DFT results

ordered PbGe4Se0.5S1.5Te3 (space group Cm, No. 8) | DFT (r2SCAN) | hole mass (harmonic mean over directions): 0.339 m_e | energy of mixing from PbGe4S2Te3 and PbGe4Se2Te3 in the Cm structure: 0.536 meV/atom
CdZn2Te3 (space group Imm2) | DFT-PBEsol | hole mass (harmonic mean over directions): 0.183 m_e | shear modulus (Hill average): 20.09 GPa | Young's modulus (Hill average): 52.74 GPa | Poisson's ratio (Hill average): 0.313 | longitudinal speed of sound in a polycrystal: 3.564 km/s
La2SeF2Cl2 (space group R-3m, No. 166), 2D slab, 1L nanosheet | MS-PBEl | hole mass (harmonic mean over directions): 0.649 m_e
ordered Zn0.2Cd0.8S (space group I-4, No. 82) | DFT (LDA) | hole mass (harmonic mean over directions): 0.276 m_e
Ag2HgO4 (space group I4_1/a, No. 88) | DFT-PBEsol (remark: doubtful) | hole mass (harmonic mean over directions): 2.518 m_e
RbCuH2 (space group Fd-3m) | MN12-L | hole mass (harmonic mean over directions): 0.813 m_e
cobalt(II) fluorosulfate (space group P-3, No. 147) | HISS (remark: doubtful) | hole mass (harmonic mean over directions): 4.606 m_e
scandium sesquisulfide (space group P-3m1, No. 164), 2D slab, 3-layer stack | rev-vdW-DF2 | hole mass (harmonic mean over directions): 1.137 m_e
Al2SiO5 (space group Cmcm, No. 63) | r2SCAN+D4 | hole mass (harmonic mean over directions): 2.045 m_e
ZrSnTe4 (space group Cmc2_1, No. 36), 2D slab, 1L nanosheet | r2SCAN+D3(BJ) | hole mass (harmonic mean over directions): 0.512 m_e
Sr2CaI6 (space group C2/m) | revTPSS | hole mass (harmonic mean over directions): 0.961 m_e
Pb2MgN6Ge6O6 (space group R-3, No. 148) | DFT-PBEsol | hole mass (harmonic mean over directions): 3.069 m_e
SrBi2ZrO6 (space group R3) | DFT (r2SCAN) (remark: doubtful: two programs disagree under PBEsol) | hole mass (harmonic mean over directions): 3.349 m_e
wurtzite AlN (space group P63mc) | SG4 | hole mass (harmonic mean over directions): 0.673 m_e | median energy of the optical transitions: 8.529 eV
SnInS2Br (space group P2_1/m, No. 11) | WC (remark: doubtful) | hole mass (harmonic mean over directions): 1.662 m_e
ordered GeS0.25Se0.75 (space group P2_1/m, No. 11), 2D slab, 3-layer stack | DFT (LDA) | hole mass (harmonic mean over directions): 0.386 m_e
ordered GaTe0.25Se0.5S0.25 (space group Pm, No. 6) | HSE06+D3(BJ) | hole mass (harmonic mean over directions): 0.348 m_e
ordered K2PdTe1.5Se0.5 (space group Cm, No. 8) | DFT-PBEsol | hole mass (harmonic mean over directions): 1.639 m_e | shear modulus (Hill average): 6.21 GPa | Young's modulus (Hill average): 17.20 GPa | highest zone-centre vibration of the computed cell: 214.0 cm⁻¹ | energy of mixing from K2PdSe2 and K2PdTe2 in the Cmc21 structure: 9.374 meV/atom | Poisson's ratio (Hill average): 0.384
Sb2S2Te (space group R3m, No. 160), 2D slab, 1L nanosheet | DFT (r2SCAN) | hole mass (harmonic mean over directions): 0.538 m_e
boron monoselenide (space group P-3m1, No. 164), 2D slab, 3-layer stack | r2SCAN+D3(BJ) | hole mass (harmonic mean over directions): 3.876 m_e
Sr2ZnO2I2 (space group I4/mmm) | EV93 | hole mass (harmonic mean over directions): 0.766 m_e
ordered RhAsTe0.5Se0.5 (space group P2_1, No. 4) | AM05 | hole mass (harmonic mean over directions): 0.316 m_e
Ag3Hg2In3Se8 (space group P-4) | HISS | hole mass (harmonic mean over directions): 0.238 m_e
K3NaNb4O12 (space group Im-3m) | DFT-PBEsol (remark: doubtful) | hole mass (harmonic mean over directions): 1.481 m_e
Cu2CdSiSe3Te (space group Cm, No. 8) | rev-vdW-DF2 (remark: doubtful: the gap is so narrow that the bands may be inverted) | hole mass (harmonic mean over directions): 0.186 m_e
ordered W0.5Mo0.5SeTe (space group Cm, No. 8), 2D slab, 2-layer stack | r2SCAN-L | hole mass (harmonic mean over directions): 0.572 m_e
Sr2Cu2SSeF2 (space group P4mm, No. 99) | DFT-PBEsol (remark: doubtful) | hole mass (harmonic mean over directions): 0.713 m_e
ZnCd4SeSTe3 (space group Cm) | DFT (r2SCAN) | hole mass (harmonic mean over directions): 0.447 m_e | energy of mixing from ZnCd4Se2Te3 and ZnCd4S2Te3 in the Cm structure: 4.931 meV/atom
CsCaSbBr6 (space group P312, No. 149) | r2SCAN+SOC (remark: doubtful) | hole mass (harmonic mean over directions): 7.844 m_e
C14N2H6SeS (space group P1, No. 1) | r2SCAN+rVV10 (remark: doubtful) | hole mass (harmonic mean over directions): 0.490 m_e
HfPt4S4Se6 (space group Cm, No. 8), 2D slab, 1L nanosheet | rVV10 | hole mass (harmonic mean over directions): 0.254 m_e
Hf2CN4 (space group P-3m1, No. 164) | DFT (r2SCAN) | hole mass (harmonic mean over directions): 1.383 m_e